Q: What does HISS give for an In dangling bond (backed by two As and two O) with Si in place of the In near the interface of Al2O3 on In-terminated InAs(001) (1.0 Å into the InAs from interface 1, the upper cation-terminated (001) face of InAs against Al2O3) (remark: one site in one model; one charge is only metastable; the same calculation in HSE06 missed its lab check)?
A: The ε(+2/+1) − E_VBM, InAs is 1.23 eV.